1. Na2BaHfSi2O8 in P-3: DD-RSH-CAM with spin-orbit coupling theoretical minimum direct energy gap less the fundamental gap with the dielectric-dependent range-separated hybrid DD-RSH-CAM 0.04 eV
2. Cs₂PoBr₆ in #225: DD-RSH-CAM with spin-orbit coupling theoretical minimum direct energy gap less the fundamental gap with the dielectric-dependent range-separated hybrid DD-RSH-CAM 0.35 eV
3. rock salt silver bromide: DD-RSH-CAM with spin-orbit coupling theoretical minimum direct energy gap less the fundamental gap with the dielectric-dependent range-separated hybrid DD-RSH-CAM 1.40 eV
4. sodium hexafluorophosphate in #146: DD-RSH-CAM theoretical minimum direct energy gap less the fundamental gap with the dielectric-dependent range-separated hybrid DD-RSH-CAM 0.07 eV
5. orthorhombic cesium lead bromide: DD-RSH-CAM with spin-orbit coupling theoretical minimum direct energy gap less the fundamental gap with the dielectric-dependent range-separated hybrid DD-RSH-CAM 0.00 eV
6. alpha-BaZn₂P₂: DD-RSH-CAM with spin-orbit coupling theoretical minimum direct energy gap less the fundamental gap with the dielectric-dependent range-separated hybrid DD-RSH-CAM 0.00 eV
7. alpha-tin monoselenide in #62: DD-RSH-CAM with spin-orbit coupling theoretical minimum direct energy gap less the fundamental gap with the dielectric-dependent range-separated hybrid DD-RSH-CAM 0.05 eV
8. cesium calcium chloride in #140: DD-RSH-CAM with spin-orbit coupling theoretical minimum direct energy gap less the fundamental gap with the dielectric-dependent range-separated hybrid DD-RSH-CAM 0.00 eV